DFT results

LDA on r2SCAN+rVV10 geometries run on short-circuited Ru(0001)/Hf0.5Zr0.5O2(111)/Ru(0001) capacitor with a polar Pca2_1 film, 6 cation planes thick, ordered alloy, hcp Ru strained to fit the film, abrupt single-domain model, polarization counted from cubic fluorite, polarized from bottom to top, with one added O atom in the bottom electrode, one per 45 Å², neutral cell (remark: not checked against measurements) finished: formation energy of the added O (relative to O2 at 0 K, uncorrected) = -0.01 eV